Computed values

monoclinic HfO₂ (P2₁/c, #14), nitrogen interstitial defect (Nᵢ), charge 0, spin 1/2, about C1 symmetry, nucleus: O with 4 Hf at 2.16 to 2.25 Å, 2.76 Å from the atom with the most spin / r2SCAN on HSE06 geometries (remark: in a test radical the isotropic part was over 25% off the all-electron value) / isotropic ¹⁷O hyperfine coupling a -15.9 MHz / axial ¹⁷O hyperfine coupling b (A∥ = a + 2b) -5.13 MHz
the gas-phase dissociative ionization e⁻ + TiCl3(OEt) → TiCl3⁺ + OEt + 2 e⁻ / r2SCAN-D4//ωB97X-D3(BJ) (remark: not checked against measurements; a structure keeps a stray imaginary mode) / thermochemical threshold energy at 0 K 12.84 eV